{"formula": "Bi₄AsPSe₃S", "sg": "Cm, no. 8", "xc": "GW (G₀W₀@HSE06)", "remark": "doubtful: the step to a band edge, which was taken from another method's bands, may not hold here", "calculated bandgap energy [eV]": 0.67}
{"formula": "Ta₂GaC MAX phase", "sg": "P6₃/mmc, no. 194", "case": "+2.4% uniaxial strain along [1-100], other dimensions held", "xc": "PBEsol", "mean density of states in a window of roughly ±0.2 eV centred on EF [states/eV per atom]": 0.403, "strain energy [meV/atom]": 8.310, "uniaxial stress σ (positive in tension) [GPa]": 7.824}
{"formula": "Y₃Ir₂Zn", "sg": "P4/mmm, no. 123", "xc": "r2SCAN+D3(BJ)-ATM", "remark": "doubtful", "mean density of states in a window of roughly ±0.2 eV centred on EF [states/eV per atom]": 0.514}
{"formula": "PtTa₂S₃Se₃", "sg": "P3m1, no. 156", "xc": "SCAN+rVV10", "mean density of states in a window of roughly ±0.2 eV centred on EF [states/eV per atom]": 0.418}
{"formula": "Co4HfNbSi4", "sg": "Cmmm", "case": "+0.8% uniaxial strain along [100]", "xc": "rSCAN", "mean density of states in a window of roughly ±0.2 eV centred on EF [states/eV per atom]": 0.438}
{"formula": "BaSrLaTaO6", "sg": "Cm", "xc": "HSE06", "calculated bandgap energy [eV]": 5.21}
{"formula": "TiTe3", "sg": "P21/m", "xc": "r2SCAN+D3(BJ)", "ρ_calc [g/cm^3]": 6.622, "mean nearest-neighbour distance [angstrom]": 2.815, "cell length a [angstrom]": 5.869, "lattice parameter b [angstrom]": 3.732, "lattice constant c [angstrom]": 9.961, "β angle of the conventional unit cell [degrees]": 98.12}
{"formula": "Ba₂CuO₂F", "sg": "R3̄m, no. 166", "xc": "PBEsol", "enthalpy of formation [eV per atom]": -2.43}